With DFT-r2SCAN, we obtain for Ba2Ir2Sn2B (space group C2/m, No. 12) an interband ε2 (3 eV) of 8.7 and an interband ε2 (5 eV) of 6.2.
With DFT-r2SCAN, we obtain for CuAu6Ga2 (space group C2/m, No. 12) an interband ε2 (3 eV) of 7.9 and an interband ε2 (5 eV) of 5.2.
With DFT-r2SCAN, we obtain for Ru2ZnSb (space group Fm-3m) an interband ε2 (3 eV) of 12 and an interband ε2 (5 eV) of 6.0.
Calculations on CuZn13 (space group C2/m, No. 12) with DFT-r2SCAN yield an interband ε2 (3 eV) of 12 and an interband ε2 (5 eV) of 2.4.
With DFT-r2SCAN, we obtain for CaMgGa2 (space group Pnma, No. 62) an interband ε2 (3 eV) of 14 and an interband ε2 (5 eV) of 5.6.
Calculations on Sc6AlSb2 (space group P-62m, No. 189) with DFT-r2SCAN yield an interband ε2 (0.5 eV) of 26, an interband ε2 (0.75 eV) of 25, an interband ε2 (1 eV) of 19, an interband ε2 (1.25 eV) of 16, an interband ε2 (1.5 eV) of 21 and an interband ε2 (2 eV) of 15.
Calculations on Ta2PtGa3 (space group P63/mmc, No. 194) with DFT-r2SCAN yield an interband ε2 (0.5 eV) of 62, an interband ε2 (0.75 eV) of 45, an interband ε2 (1 eV) of 33, an interband ε2 (1.25 eV) of 35, an interband ε2 (1.5 eV) of 23 and an interband ε2 (2 eV) of 17.
With DFT-r2SCAN, we obtain for Y3Pd12Ga (space group P4/mmm) an interband ε2 (3 eV) of 20 and an interband ε2 (5 eV) of 9.1.
With DFT-r2SCAN, we obtain for Y5MgS6 (space group C2/m, No. 12) an interband ε2 (0.5 eV) of 109, an interband ε2 (0.75 eV) of 61, an interband ε2 (1 eV) of 19, an interband ε2 (1.25 eV) of 9.7, an interband ε2 (1.5 eV) of 6.4 and an interband ε2 (2 eV) of 3.0.
With r2SCAN+rVV10, we obtain for Y6Ge2AsTe3 (space group C2/m, No. 12) an interband ε2 (0.5 eV) of 0.64, an interband ε2 (0.75 eV) of 0.38, an interband ε2 (1 eV) of 1.0, an interband ε2 (1.25 eV) of 5.2, an interband ε2 (1.5 eV) of 10 and an interband ε2 (2 eV) of 9.7.
Calculations on La2PtAg (space group P21/m, No. 11) with DFT-r2SCAN yield an interband ε2 (0.5 eV) of 57, an interband ε2 (0.75 eV) of 35, an interband ε2 (1 eV) of 26, an interband ε2 (1.25 eV) of 21, an interband ε2 (1.5 eV) of 17 and an interband ε2 (2 eV) of 10.
With DFT-r2SCAN, we obtain for Rh5Sn2Ge (space group Pbam, No. 55) an interband ε2 (0.5 eV) of 41, an interband ε2 (0.75 eV) of 46, an interband ε2 (1 eV) of 45, an interband ε2 (1.25 eV) of 37, an interband ε2 (1.5 eV) of 33 and an interband ε2 (2 eV) of 24.
With DFT-r2SCAN, we obtain for KNi2P2 (space group C2/m) an interband ε2 (0.5 eV) of 6.2, an interband ε2 (0.75 eV) of 7.5, an interband ε2 (1 eV) of 8.1, an interband ε2 (1.25 eV) of 9.2, an interband ε2 (1.5 eV) of 12 and an interband ε2 (2 eV) of 16.
With DFT-r2SCAN, we obtain for Rh9Ir2Cu (space group P4/mmm, No. 123) an interband ε2 (3 eV) of 16 and an interband ε2 (5 eV) of 4.5.
Calculations on La4B3C4 (space group P2/m, No. 10) with DFT-r2SCAN yield an interband ε2 (0.5 eV) of 31, an interband ε2 (0.75 eV) of 19, an interband ε2 (1 eV) of 13, an interband ε2 (1.25 eV) of 13, an interband ε2 (1.5 eV) of 11 and an interband ε2 (2 eV) of 7.3.
Calculations on ZrN (zirconium nitride) (space group P63/mmc, No. 194) with DFT-r2SCAN yield an interband ε2 (3 eV) of 5.9 and an interband ε2 (5 eV) of 7.2.
Calculations on Sr5Si3 (space group I4/mcm, No. 140) with DFT-r2SCAN yield an interband ε2 (0.5 eV) of 5.2, an interband ε2 (0.75 eV) of 4.5, an interband ε2 (1 eV) of 5.6, an interband ε2 (1.25 eV) of 7.5, an interband ε2 (1.5 eV) of 12 and an interband ε2 (2 eV) of 13.
With DFT-r2SCAN, we obtain for TmHg3 (space group P63/mmc, No. 194) an interband ε2 (0.5 eV) of 108, an interband ε2 (0.75 eV) of 61, an interband ε2 (1 eV) of 47, an interband ε2 (1.25 eV) of 35, an interband ε2 (1.5 eV) of 27 and an interband ε2 (2 eV) of 13.
With DFT-r2SCAN, we obtain for TaV5Mo2 (space group I4/mmm) an interband ε2 (0.5 eV) of 78, an interband ε2 (0.75 eV) of 43, an interband ε2 (1 eV) of 30, an interband ε2 (1.25 eV) of 25, an interband ε2 (1.5 eV) of 24 and an interband ε2 (2 eV) of 25.
With DFT-r2SCAN, we obtain for BaPd4Ag8 (space group I4/mmm) an interband ε2 (3 eV) of 8.3 and an interband ε2 (5 eV) of 4.0.
With DFT-r2SCAN, we obtain for Rh2SiSb (space group Pmc21) an interband ε2 (0.5 eV) of 5.4, an interband ε2 (0.75 eV) of 7.0, an interband ε2 (1 eV) of 11, an interband ε2 (1.25 eV) of 13, an interband ε2 (1.5 eV) of 15 and an interband ε2 (2 eV) of 19.
With DFT-r2SCAN, we obtain for Ag5Al3 (space group P-1, No. 2) an interband ε2 (3 eV) of 9.7 and an interband ε2 (5 eV) of 3.6.
With DFT-r2SCAN, we obtain for Cu3AsO4 (space group I-42m, No. 121) an interband ε2 (0.5 eV) of 9.0, an interband ε2 (0.75 eV) of 9.8, an interband ε2 (1 eV) of 6.1, an interband ε2 (1.25 eV) of 4.9, an interband ε2 (1.5 eV) of 4.0 and an interband ε2 (2 eV) of 3.4.
With DFT-r2SCAN, we obtain for Ca2ZnN (space group Cmcm, No. 63) an interband ε2 (3 eV) of 6.5 and an interband ε2 (5 eV) of 3.1.